## PbSnHgSe<sub>3</sub> (P2<sub>1</sub>/m)
SevenNet-0 (machine-learned potential) results
remark: without LO-TO splitting
ω<sub>max</sub>(Γ): 159 cm-1